Task: estimate the PBE+D3(BJ) result for Ga3InSe2S2 (P3m1, trigonal) (+3.6% biaxial strain in (0001), no Poisson relaxation).
Answer: energy relative to the unstrained cell 19.90 meV/atom and mean in-plane stress, positive in tension 3.511 GPa

Task: estimate the GFN1-xTB (tight binding) result for Ti4CN3 (C2/m, monoclinic) ((010) plane strained biaxially by -1%).
Answer: energy relative to the unstrained cell 2.338 meV/atom and mean in-plane stress, positive in tension -4.322 GPa